First-principles data

We ran r2SCAN on Sn2GeSi5 (Amm2) (remark: doubtful: the gap is so narrow that the bands may be inverted) and found that its hole eff. mass (directional harmonic avg.) is 0.149 mₑ.
When the (010) surface of ZrP2 (Pnma) (3.5 Å film) is calculated with LDA, the workfunction is 4.72 eV.
When NaNCO(112̄0) (R3m) (6.9 Å film) is calculated with HSE06@PBE, the calculated band-gap energy is 5.93 eV.
We ran LDA on a neutral missing nitrogen atom (site 2 of 3) in InSc₃N₄ (Pmmm) (32-atom cell, from the pure elements) and found that its defect formation energy is 2.64 eV.
We ran r2SCAN on the (001) surface of CoNi2Si6 (Immm) (17.1 Å film) (remark: doubtful: it includes the strain energy of another functional's geometry) and found that its surface formation energy is 1.54 J/m².
We ran r2SCAN on In substituting for Zn in VZn3 (Pm-3m) (1 in 24) and found that its electronic density of states near the Fermi level (within about 0.4 eV) is 0.461 states/eV per atom.
We ran r2SCAN on PdAg₂O₂(010) (Immm) (11.4 Å film) and found that its workfunction is 4.82 eV.
When In₂Au(110) (Fm3̄m) (9.2 Å film) is calculated with PBEsol, the surface formation energy is 0.72 J/m².